DFT results

orthorhombic Cd1 Pb4 S5 [No. 71]; r2SCAN; calculated minimum direct band gap 1.069 eV